When MgZn₂O₃ (Cm, No. 8) (biaxially strained by +3.6% in the (100) plane, cell otherwise fixed) is calculated with rigid-ion Morse (force field), the energy relative to the unstrained cell is 27.35 meV/atom and the mean in-plane stress, positive in tension is 9.499 GPa.
We ran DFT (PBE) on In₃Ga₂As₅ (Cm, No. 8) ((100) biaxial strain, ε = -3%) and found that its energy relative to the unstrained cell is 17.84 meV/atom and its mean in-plane stress, positive in tension is -3.466 GPa.